Calculated properties

WC run on 2H-copper aluminum oxide in P6₃/mmc, +1.5% biaxial strain in the (10-10) plane, other dimensions held finished: calculated energy gap = 1.7 eV